Calculated properties

## ordered Hf0.5Zr0.5O2 (Pc, no. 7), tantalum-on-hafnium substitution neighboring an oxygen vacancy, polar orthorhombic phase, Hf and Zr in alternate (001) planes, charge -2, spin 1/2, on the O site with 1 Hf and 2 Zr at a mean 2.11 Å, about C1 symmetry, nucleus: O with 1 Hf at 2.05 Å, 1 Ta at 2.12 Å and 1 Zr at 2.15 Å, 2.12 Å from the atom with the most spin
HSE06 results
isotropic ¹⁷O hyperfine coupling a: -4.93 MHz
axial ¹⁷O hyperfine coupling b (A∥ = a + 2b): -4.60 MHz
net spin on the atom (in its Voronoi cell): 0.045 electrons
net s spin on the atom (in its PAW sphere): 0.001 electrons
net p spin on the atom (in its PAW sphere): 0.013 electrons

## baddeleyite-type hafnium oxide, beryllium-on-hafnium substitution, charge -1, spin 1/2, about C1 symmetry, nucleus: O with 3 Hf at 2.09 to 2.18 Å and 1 O at 2.19 Å, 2.19 Å from the atom with the most spin
DD-PBE0 on HSE06 geometries results
remark: this charge is never the stable one
isotropic ¹⁷O hyperfine coupling a: -53.8 MHz
axial ¹⁷O hyperfine coupling b (A∥ = a + 2b): -50.5 MHz
quadrupole coupling eQVzz/h of ¹⁷O: -5.57 MHz
net spin on the atom (in its Voronoi cell): 0.311 electrons

## beta-Ga2O3 (C2/m), Fe on Ga's site next to S on O's site, charge 0, spin 5/2, on the O site with 3 Ga at a mean 1.91 Å and the Ga site with 6 O at a mean 2.00 Å, about C1 symmetry, nucleus: O with 2 Ga at 1.84 Å and 1 Fe at 1.94 Å, 1.94 Å from the atom with the most spin
DD-PBE0 on HSE06 geometries results
isotropic ¹⁷O hyperfine coupling a: -16.2 MHz
axial ¹⁷O hyperfine coupling b (A∥ = a + 2b): -1.72 MHz
quadrupole coupling eQVzz/h of ¹⁷O: 5.73 MHz
net spin on the atom (in its Voronoi cell): 0.119 electrons

## alpha-alumina, rhodium-on-aluminum substitution, charge +2, spin 1, about C1 symmetry, nucleus: O with 3 Al at 1.90 to 2.08 Å and 1 Rh at 1.95 Å, 1.95 Å from the atom with the most spin
r²SCAN on HSE06 geometries results
remark: in a test radical the isotropic part was over 25% off the all-electron value
isotropic ¹⁷O hyperfine coupling a: -4.81 MHz
axial ¹⁷O hyperfine coupling b (A∥ = a + 2b): -5.92 MHz